First-principles data

PBEsol predicts that the point defect Zr$_{Sc}$ (site 3 of 3) in Sc$_{5}$Pt$_{4}$Sn (space group P4/mmm) (on 1 of 20 sublattice sites) has an electronic DOS in a window of about ±0.4 eV centered on the Fermi energy of 0.696 states/eV per atom. PBEsol gives the point defect Sc$_{Ti}$ in Ca$_{2}$TiIr$_{3}$ (space group P6$_{3}$/mmc) (on 1 of 6 sublattice sites) an electronic DOS in a window of about ±0.4 eV centered on the Fermi energy of 0.707 states/eV per atom. LDA predicts that the point defect In$_{Sn}$ (site 2 of 4) in Sn$_{4}$S$_{7}$Te (space group Pm) (25% In doping) (remark: doubtful: the average over energy may be far from the value at the Fermi level itself, and can even change the other way) has an electronic DOS in a window of about ±0.4 eV centered on the Fermi energy of 0.260 states/eV per atom. PBEsol gives Ba$_{3}$Ga$_{5}$ (space group P6$_{3}$/mmc) an electronic DOS in a window of about ±0.4 eV centered on the Fermi energy of 0.451 states/eV per atom. HISS predicts that the point defect Ta$_{Cu}$ (site 2 of 2) in famatinite-type Cu$_{3}$AsSe$_{4}$ (on 1 of 15 sublattice sites) (remark: doubtful: the run may have ended in a false, metastable or unconverged electronic or spin state) has an electronic DOS in a window of about ±0.4 eV centered on the Fermi energy of 0.187 states/eV per atom. vdW-DF-cx gives Ba2LaN2 (space group C2/m) an electronic DOS in a window of about ±0.4 eV centered on the Fermi energy of 0.307 states/eV per atom. LDA predicts that Pt8NaNi23 (space group P4/mmm) has an electronic DOS in a window of about ±0.4 eV centered on the Fermi energy of 1.605 states/eV per atom, a spin polarisation in the vicinity of the Fermi level of -42.49 % and a maximum atom-resolved spin moment of 0.762 μB. r2SCAN+rVV10 predicts that the point defect V$_{Hf}^{0}$ in Ba$_{3}$YHf$_{2}$O$_{9}$ (space group P$\bar{3}$m1) (supercell size: 30 atoms) has an electronic DOS in a window of about ±0.4 eV centered on the Fermi energy of 0.971 states/eV per atom. GAM predicts that tungsten monoboride (space group C2/c) has an electronic DOS in a window of about ±0.4 eV centered on the Fermi energy of 0.381 states/eV per atom. r2SCAN gives a vanadium dopant on a Sb site in famatinite (Cu$_{3}$SbS$_{4}$) (on 1 of 4 sublattice sites) (remark: doubtful: the average over energy may be far from the value at the Fermi level itself, and can even change the other way) an electronic DOS in a window of about ±0.4 eV centered on the Fermi energy of 0.283 states/eV per atom. PBEsol gives the point defect Zn$_{Sc}^{0}$ in ScZrZn$_{2}$ (space group Fm$\bar{3}$m) (supercell size: 32 atoms) an electronic DOS in a window of about ±0.4 eV centered on the Fermi energy of 0.768 states/eV per atom. r2SCAN+SOC gives Sc$_{3}$Zr (space group C2/m) an electronic DOS in a window of about ±0.4 eV centered on the Fermi energy of 1.497 states/eV per atom. HISS gives the point defect Li$_{Ga}$ in LaRu$_{2}$Ga$_{2}$B (space group P4/mmm) (on 1 of 8 sublattice sites) an electronic DOS in a window of about ±0.4 eV centered on the Fermi energy of 0.279 states/eV per atom. HSE06 gives the point defect V$_{Ni}^{0}$ (site 2 of 2) in HfTaNi$_{6}$ (space group P$\bar{6}$m2) (supercell size: 24 atoms) an electronic DOS in a window of about ±0.4 eV centered on the Fermi energy of 0.304 states/eV per atom. optB88-vdW predicts that Mn$_{2}$Fe$_{2}$Co (space group I4/mmm) has an electronic DOS in a window of about ±0.4 eV centered on the Fermi energy of 1.288 states/eV per atom, a spin polarisation in the vicinity of the Fermi level of 14.30 % and a maximum atom-resolved spin moment of 2.438 μB. PBEsol gives the point defect V$_{Pt}^{0}$ in Rh$_{6}$PtGa (space group C2/m) (supercell size: 32 atoms) an electronic DOS in a window of about ±0.4 eV centered on the Fermi energy of 1.181 states/eV per atom.